mBEEF predicts that orthorhombic LaYSe3 (lanthanum yttrium selenide) in Pnma has a directionally averaged hole effective mass (harmonic mean) of 0.523 m_0.
r²SCAN predicts that trigonal LaPtBiO6 (lanthanum platinum bismuth oxide) in P312 (remark: doubtful) has a directionally averaged hole effective mass (harmonic mean) of 2.015 m_0.